{"formula": "hexagonal Pd2Si", "case": "substitutional rhenium on the silicon site (site 2 of 2), 16.7% Re", "xc": "SCAN", "N(E) within ~0.4 eV of EF [states/eV per atom]": 0.367}
{"formula": "Zr2Ni4GaSb", "sg": "P-3m1, no. 164", "case": "(10-10) facet, 10.7 Å film", "xc": "r²SCAN", "surface energy per unit area [J m⁻²]": 2.30}
{"formula": "PdCu2Se4", "sg": "Imma, no. 74", "case": "neutral selenium vacancy (next to 2 Cu and 2 Pd), 28-atom cell, from the pure elements", "xc": "HSE06", "remark": "doubtful: it includes the strain energy of another functional's geometry", "E_form [eV]": 0.20}
{"formula": "Mg3CrN4", "sg": "Pmn21", "xc": "HSE06", "computed maximum gap around the Fermi energy [eV]": 2.984, "computed energy gap between occupied and unoccupied states [eV]": 2.984}
{"formula": "LuSeO3F", "sg": "P21/m, no. 11", "xc": "r2SCAN+rVV10", "formation energy [eV per atom]": -2.58}
{"formula": "Ti2TaAlC2", "sg": "P-3m1, no. 164", "case": "substitutional nitrogen on the carbon site (next to 3 Ta and 3 Ti), 1 in 16", "xc": "r2SCAN+SOC", "remark": "doubtful", "energy of substitution [eV]": -1.19}
{"formula": "Co3Si", "sg": "Cmcm, no. 63", "case": "(100) facet, 9.3 Å film", "xc": "r2SCAN+rVV10", "N(E) within ~0.2 eV of EF [states/eV per atom]": 0.774, "near-EF spin polarization [%]": -41.17, "largest local magnetic moment (spin contribution) [Bohr magnetons]": 1.889}
{"formula": "MgLaNO", "sg": "Pca21, no. 29", "case": "neutral oxygen vacancy, 32-atom cell", "xc": "r2SCANh", "computed maximum gap around the Fermi energy [eV]": 1.135, "computed energy gap between occupied and unoccupied states [eV]": 1.135}
{"formula": "LiMnF4", "sg": "P21/c, no. 14", "case": "(001) facet, 13.1 Å film", "xc": "HSE06", "electron affinity [eV]": 4.67}
{"formula": "Y4SiSeS2", "sg": "P2/m, no. 10", "case": "neutral sulfur vacancy (site 1 of 2), 32-atom cell, from the pure elements", "xc": "r²SCAN", "E_form [eV]": 5.00}
{"formula": "Fe5Al8", "sg": "I-43m, no. 217", "case": "substitutional manganese on the aluminum site (12-fold site), 1 in 16", "xc": "PBEsol", "energy of substitution [eV]": 0.36}
{"formula": "PtAgCu2", "sg": "P4/mmm, no. 123", "xc": "EV93", "N(E) within ~0.2 eV of EF [states/eV per atom]": 0.346, "mean Fermi velocity ⟨vF⟩ [10⁵ m/s]": 7.959}